{"formula": "ZnSnS", "sg": "Pmm2", "xc": "r2SCAN+rVV10", "crystallographic density D_x [g/cm³]": 5.50, "E_hull (compound itself excluded from the hull) [meV atom⁻¹]": 82, "atomization energy per atom [eV atom⁻¹]": 3.31, "electronic DOS g(E_F) [per eV per atom]": 0.18}
{"formula": "MgZrSnO4", "sg": "Pc", "xc": "r2SCAN+rVV10", "atomic volume [Å³/atom]": 13.6}
{"formula": "ZnSn2Sb2", "sg": "P3m1", "xc": "r2SCAN+rVV10", "magnetization M [μB per atom]": 0.00}
{"formula": "Sb2B9N9", "sg": "P321", "xc": "r2SCAN+rVV10", "magnetization M [μB per atom]": 0.00}